First-principles data

Crystal, Space group, Functional, Calculated band gap [eV]
monoclinic FeTe3O7Br, P2_1/c, HSE06, 2.81
rhombohedral RbTl2ScBr6, R-3, HSE06, 4.20
Rb2U3TaO12, C2/m, HSE06, 2.86
triclinic C13H11ClN2O7, P-1, HSE06, 3.72
monoclinic C4H10Cl2S2Zn, P2_1/c, HSE06, 6.06
rhombohedral Fr4BeBi2, R-3m, HSE06, 0.76
orthorhombic Sr2AlSnSe5, Cmc2_1, r2SCAN+rVV10, 0.00
monoclinic Ba2AuN2, C2/c, HSE06, 0.00
GaP2O6F, C2/c, r2SCAN, 5.64
Sr2VF6, P21/c, HSE06, 3.81
orthorhombic Sr3Fe2O5, Immm, HSE06, 2.22
orthorhombic RbNa2B6O10Br, Pnma, HSE06, 6.39
tetragonal FrLaNb2O7, P4/mmm, HSE06, 3.06
trigonal Rb3AgMg2Br9, P-3m1, HSE06, 0.00
trigonal HgBiAs, P3m1, HSE06, 0.00
tetragonal K4AgBr6, P4/mnc, HSE06, 0.83